First-principles data

At the r2SCAN meta-GGA level, Nb4VCrMn6 (space group No. 139) shows a calculated energy band gap of 0.00 eV.
At the HSE06 hybrid DFT level, magnesium indium selenide (space group No. 121) (+1.6% biaxial strain parallel to (110)) shows a calculated Eg^dir of 1.892 eV, an E_strain of 3.072 meV atom⁻¹ and a mean in-plane stress (negative in compression) of 1.041 GPa.
According to r2SCAN meta-GGA, CdSb2 (space group P43212) has an electron effective mass of 0.12 m₀.
At the r2SCAN meta-GGA level, magnesium molybdate (space group No. 141) shows an electron effective mass of 1.61 m₀.
At the HSE12 level, Ag2TeCl6 (space group No. 148) shows a calculated Eg^dir of 3.838 eV.
At the GGA-PBEsol level, ZnTaF6 (space group P312) (remark: doubtful: a missing or small moment may come from starting with too little spin, or none) shows a lowest optical-branch frequency at the BZ center (negative for an imaginary mode) of 101.5 cm-1.
According to r2SCAN+rVV10, MgZn4S5 (space group No. 160) has an electron effective mass of 0.20 m₀.
At the HSE06 hybrid DFT level, NbCo2Cu (space group Fm-3m) (-0.75% biaxial strain in the (001) plane) shows a mean density of states in a window of roughly ±0.2 eV centred on EF of 0.169 states/eV per atom, a ⟨vF⟩ of 3.829 10⁵ m/s, an E_strain of 1.004 meV atom⁻¹ and a mean in-plane stress (negative in compression) of -1.588 GPa.
According to GGA-PBEsol, LaLu5Bi2O6 (space group No. 8) has a mean density of states in a window of roughly ±0.4 eV centred on EF of 0.239 states/eV per atom and a highest zone-center phonon frequency of the computed cell of 530.9 cm-1.
At the r2SCAN+D3(BJ) level, YGeTe3 (space group No. 162) shows a heat of formation of -0.89 eV/atom.
At the r2SCAN meta-GGA level, ZrPtCoAl (space group No. 216) (remark: not the ground state) shows a lowest optical-branch frequency at the BZ center (negative for an imaginary mode) of 145.6 cm-1.
According to rev-vdW-DF2, LiO8 (space group No. 8) (pressurized to 1.5 GPa) has a mean density of states in a window of roughly ±0.2 eV centred on EF of 0.296 states/eV per atom.
According to GGA-PBEsol, Rb2ClBr (space group No. 123) has a static relative permittivity of 5.7.
At the r2SCAN meta-GGA level, Pd2AuAl (space group No. 123) shows a bulk modulus K of 167 GPa.
At the r2SCAN meta-GGA level, LiLu2NbO6 (space group No. 146) shows a calculated Eg^dir of 4.224 eV.
According to HSE06 hybrid DFT, IrPb (space group No. 63) has a calculated energy band gap of 0.00 eV.